DFT results

Within r2SCAN, Cs2UO2Cl4 (space group C2/m) (remark: doubtful: two programs disagree under PBEsol) is found to have a smallest first-neighbour distance of cesium of 3.293 angstrom.